Simulation summary

Calculations on the hydrogen adatom on the (211) face of iridium with a pre-existing C5H5 adlayer of 2.2 rings per nm² (1.82 nm² of surface per periodic cell) with optB88-vdW//rev-vdW-DF2 (remark: the same calculation in rev-vdW-DF2 missed its lab check on clean surfaces) yield a ΔE<sub>form</sub>, H<sub>2</sub>(g) reference of -0.58 eV.